Simulation summary

Si3Se4 (space group Pbam, no. 55) (-1.6% uniaxial strain along [010]) was studied in DFT (r2SCAN), where its lowest optical phonon at the zone centre (negative if imaginary) equals 39.31 cm⁻¹.
Within DFT (r2SCAN), Ca2SiO4 (space group C2/c) is found to have a lowest optical phonon at the zone centre (negative if imaginary) of 95.72 cm⁻¹, a mean electronic relative permittivity of 2.907 and a long-wavelength refractive index (mean over directions) of 1.705. Experimentally, Ca2SiO4 (β (larnite), P21/c) has a refractive index of 1.715 (at 589 nm).